DFT results

Calculations on gaseous Ge(hmds)2⁺ (doublet, cation of: bis(bis(trimethylsilyl)amido)germanium) with ωB97X-D3(BJ) yield a centre-to-ligand Ge–N distance of 1.775 Å and a ∠N–Ge–N of 124 deg.